Computed values

Crystal  System  Functional  Remark  Result
low-density amorphous InGaZnO4 (5.24 g/cm³)  O atom (bonded to 3 In and 1 Ga; 2.86 Å from the defect) at an O vacancy holding two H (charge 0; as two H on metals; the missing O was bonded to 2 Ga and 1 Zn; nearest metals Ga at 1.9 Å, Zn at 2.1 Å, Ga at 2.2 Å, In at 3.4 Å and Ga at 3.7 Å)  r²SCAN  not checked against measurements; a learned potential made the glass; with the core hole its sign may differ  initial-state ΔBE(O 1s) vs. the O mean in the defect-free film -0.05 eV; initial-state oxygen 1s core-electron binding energy minus that of the same atom without the defect -0.02 eV
splitting of surface-bound Al(CH3) into one aluminum adatom and adsorbed CH3 on the (10-15) face of ruthenium  -  rev-vdW-DF2  this method missed its lab check  energy barrier for the surface reaction from the adsorbed initial state 0.13 eV
otherwise H-covered Si(001)-(2×1) with SB steps (rebonded)  reaction Si4H10(g) → Si2H5* + Si2H5* (dissociative adsorption) at two neighbouring rebonded atoms at a step's foot (bare Si and bare Si), 4.73 nm² cell  HSE06-D3(BJ)//r2SCAN+rVV10  not checked against measurements  energy of adsorption before reaction, with negative values for bound states -1.04 eV; reaction energy from separated reactants to product -3.16 eV
amorphous In-Ga-Zn oxide (In:Ga:Zn = 1:3:6)  O atom (bonded to 1 Ga and 2 Zn; 3.12 Å from the defect) at an O vacancy holding one H (charge -1; as H on metal; the missing O was bonded to 1 Ga and 3 Zn; nearest metals Zn at 1.4 Å, Zn at 1.4 Å, Zn at 1.6 Å, Zn at 3.4 Å and Zn at 3.4 Å)  r²SCAN  not checked against measurements; a learned potential made the glass; metals trap two of the electrons, and in HSE06 such forms are almost never as stable as charge +1; without the cell's charged background, about 0.2 eV higher per unit of positive charge; with the core hole its sign may differ  initial-state ΔBE(O 1s) vs. the O mean in the defect-free film -0.14 eV; initial-state oxygen 1s core-electron binding energy minus that of the same atom without the defect -0.05 eV
polar orthorhombic (Pca21) Hf0.5Zr0.5O2 with Y on 12.5% of the cation sites and compensating vacancies on 3.12% of the O sites  (111) film at -2% biaxial strain, one quasi-random Hf14Zr14Y4O62 cell, single domain, axis 1 the long one and 3 along the polarization as counted from fluorite  r2SCAN+rVV10  not checked against measurements  elastic tensor component C11 380 GPa; elastic tensor component C22 402 GPa; elastic tensor component C33 403 GPa; elastic tensor component C23 145 GPa; elastic tensor component C13 140 GPa; elastic tensor component C12 165 GPa
SiOCH model surface of methylated a-SiO2 (2.8 Si-CH3/nm², 1.4 OH/nm²)  H2O adsorbed on a full inhibitor layer of butylphosphonic acid (bound by BuPO3H2 + OH* → PC4H10O3* + H2O; 0.7 per nm²), 1.45 nm² cell, gas at 10 Pa  transition-state theory on rev-vdW-DF2//r2SCAN+rVV10  r2SCAN+rVV10 missed its lab check on layers' densities and losses; one patch of a glass that a learned potential made; the slab may have a lower form  log10 θ_eq of the intact molecule at 250 °C, neglecting reactions -6.9
SiH3 adsorbed on Si-terminated TaSi2(10-12) precovered with 9.2 Cl per nm²  1.53 nm² cell  RPBE//rev-vdW-DF2  the same calculation in rev-vdW-DF2 missed its lab check on clean surfaces; the surface itself rearranges; the layer rearranges into a higher form than its reference, and a lower one may exist; may include a further rebuilding of the surface; the layer is metastable  reaction energy of formation from gaseous SiH4 and gaseous H2 1.70 eV; E_ads − E_ads(clean surface), positive if weaker 2.07 eV
amorphous In-Ga mixed oxide with a molar In-to-Ga ratio of 1:5  O atom (bonded to 2 In and 2 Ga; 2.47 Å from the defect) at an O vacancy holding two H (charge 0; as two H on metals; the missing O was bonded to 1 In and 3 Ga; nearest metals Ga at 2.1 Å, Ga at 2.1 Å, In at 2.3 Å, Ga at 2.8 Å and In at 3.5 Å)  HSE06 on r2SCAN geometries  such values missed their lab check; a learned potential made the glass  oxygen-17 quadrupolar coupling C_Q -3.44 MHz
clean, unfunctionalized surface of amorphous HfO2  full inhibitor layer of aniline (bound by aniline → C6H6N* + H*), 1.19 nm² cell, 1.7 molecules per nm²  ωB97M-V//r2SCAN+rVV10  r2SCAN+rVV10 missed its lab check on layers' densities and losses; one patch of a glass that a learned potential made  average reaction energy per molecule -2.18 eV; reaction energy for re-adsorption of the most weakly bound molecule -2.48 eV
CH3C(CH)CH adsorbed on Mo(110)  -  rev-vdW-DF2  -  q_ads (Bader) -1.28 e; change in work function due to adsorption of one adsorbate per 1.12 nm² -0.46 eV; highest harmonic vibrational frequency of the adsorbate 3019 cm⁻¹
monoclinic ZrO2  carbon–silicon complex (C_O–Si_Zr), charge +2, on the O site with 3 Zr at 2.05 to 2.16 Å  r²SCAN  such values missed their lab check  O 1s XPS binding energy shift from the pristine host (initial-state approximation, one atom 1.9 Å away from the defect center) 1.49 eV; O 1s XPS binding energy shift from the pristine host (initial-state approximation, one atom 2.0 Å away from the defect center) 1.06 eV; O 1s XPS binding energy shift from the pristine host (initial-state approximation, one atom 2.3 Å away from the defect center) 0.59 eV; O 1s XPS binding energy shift from the pristine host (initial-state approximation, one atom 2.4 Å away from the defect center) 0.67 eV; O 1s XPS binding energy shift from the pristine host (initial-state approximation, one atom 2.7 Å away from the defect center) 0.63 eV; O 1s XPS binding energy shift from the pristine host (initial-state approximation, one atom 2.8 Å away from the defect center) 0.64 eV